DFT results

Compound; Space group; Case; Method; Result
W2Mo2S7Se; P3m1; -; rev-vdW-DF2; "calculated widest band gap in the vicinity of the Fermi level 0.793 eV; calculated HOMO-LUMO gap 0.793 eV"
PtBi2 (100) surface; I4/mmm; 8.5 Å film; DFT (PBEsol); "mean nearest-neighbor separation 2.843 Å; extent of the slab's atomic coordinates along the surface normal 6.633 Å; separation of the closest pair of atoms 2.710 Å"
Ag3Al4; I4/mmm; -; DFT (PBEsol); density of states within about 0.4 eV of the Fermi energy 0.313 states/eV per atom
Ti2MnCo (110) surface; P4/mmm; 4.2 Å film; DFT (PBE); workfunction 4.1 eV